Simulation summary

Task: estimate the transition-state theory on optB88-vdW//r2SCAN+rVV10 result for tris(acetylacetonato)ruthenium adsorbed on hydroxylated monoclinic ZrO2(-111), with 4.5 bridging OH per nm² (1.33 nm² cell, gas at 10 Pa) (remark: not checked against measurements; a lower, reacted state exists).
Answer: log10 θeq of the intact molecule at 250 °C, neglecting reactions -3.3

Task: estimate the transition-state theory on r2SCAN+rVV10 result for tricarbonyl(trimethylenemethane)ruthenium adsorbed on a full inhibitor layer of 3-hexyne (bound by hexyne + H* → C6H11*; 3.1 per nm²), less one molecule per cell, on TiN(111) + 1 ML O (next-layer N sites) + 1/3 ML H (on O) (1.62 nm² supercell) (remark: not checked against measurements; with estimated vibrations).
Answer: common logarithm of k_des in s⁻¹ for the molecularly adsorbed species leaving intact at 150 °C 12.5

Q: What does transition-state theory on r2SCAN+rVV10 give for RuO4 adsorbed on amorphous InGaZnO4 surface with an OH density of 6.9 nm⁻² (1.16 nm² surface unit cell, gas-phase pressure of 10 Pa) (remark: not checked against measurements; one patch of a glass that a learned potential made; the slab has a lower form)?
A: The log10 θeq of the intact molecule at 250 °C, neglecting reactions is -4.8.

Q: What does transition-state theory on rev-vdW-DF2//r2SCAN+rVV10 give for the reaction MoCp2H2 → MoH(C5H5)2* + H* (MoCp2H2 = bis(cyclopentadienyl)dihydridomolybdenum) at a full inhibitor layer of acetic acid (bound by AcOH → C2H3O* + O* + ½ H2; 3.9 per nm²) on pristine Mo(110) (1.54 nm² surface unit cell, gas-phase pressure of 10 Pa) (remark: not checked against measurements; a higher saddle may lie on the way; a spectator ligand has slipped on or left its metal; with estimated vibrations)?
A: The kB T² d ln k/dT for the reaction from the adsorbed state at 250 °C is 0.64 eV and the decadic logarithm of the rate coefficient in s⁻¹ for reaction out of the adsorbed state at 250 °C is 5.5.

Task: estimate the r2SCAN+rVV10 result for the reaction O-H* + HfCp(NMe2)3 → O-Hf(NMe2)3* + CpH (HfCp(NMe2)3 = (cyclopentadienyl)tris(dimethylamido)hafnium) on native cobalt oxide, modelled as wurtzite CoO(0001) with 5.7 bridging OH/nm² (1.40 nm² supercell) (remark: this method missed its lab check on barriers; a higher saddle may lie on the way; a lower path may exist).
Answer: transition-state level, with the zero of energy at the separated reactants -0.84 eV

Q: What does optB88-vdW//r2SCAN+rVV10 give for the reaction C11H26NSi* → C8H17* + C3H9NSi* at a full inhibitor layer of (dimethylamino)dimethyl(octyl)silane (bound by SiMe2(nOct)(NMe2) → SiC11H26N* + CH3*; 1.3 per nm²) on pristine W(110) (1.48 nm² supercell) (remark: r2SCAN+rVV10 missed its lab check on layers' densities and losses; the products may lie far above their lowest places)?
A: The ΔE_rxn (adsorbed products) is 0.03 eV.

Q: What does r2SCAN+rVV10 give for the reaction HfCl4 → HfCl3* + Cl* at a full inhibitor layer of octylphosphonic acid (bound by OctPO3H2 → PC8H18O3* + ½ H2; 5.7 per nm²) on pristine Ru(0001) (1.57 nm² supercell) (remark: not checked against measurements; from a constrained structure, not a true saddle; includes a rearrangement of the surface)?
A: The transition-state level, with the zero of energy at the separated reactants is 3.01 eV, the activation energy from the adsorbed state is 3.42 eV and the inhibitor-induced shift in transition-state energy (inhibited minus uninhibited surface, each at its best site) is 5.82 eV.

Q: What does transition-state theory on r2SCAN+rVV10 give for the reaction [C4H9S]* + Hf(NMe2)4 → NMe2* + [C4H9S]Hf(NMe2)3 (Hf(NMe2)4 = tetrakis(dimethylamido)hafnium) at a full inhibitor layer of butanethiol (bound by BuSH → C4H9S* + ½ H2; 5.9 per nm²), less one molecule per cell, on pristine Cu(100) (1.01 nm² surface unit cell, gas-phase pressure of 10 Pa) (remark: not checked against measurements; a surface atom is drawn up, over an unknown barrier; an inhibitor lifts off the surface, over an unknown barrier; from a constrained structure, not a true saddle; the final products' energy is unknown; the reference layer relaxed to a lower form; with estimated vibrations)?
A: The log10(r_net / s⁻¹) per site at 150 °C, competing reactions neglected is -36.8, the log10(r_net / s⁻¹) per site at 250 °C, competing reactions neglected is -30.8 and the log10(r_net / s⁻¹) per site at 350 °C, competing reactions neglected is -26.7.